First-principles data

- Pd3Co2AgIn2 [R3m]: SevenNet-0 (machine-learned potential) ΔEf -0.06 eV/atom
- V4AgAuS8 [Cm], at 1.5 GPa: SevenNet-0 (machine-learned potential) mean atomic volume 18.9 Å3/atom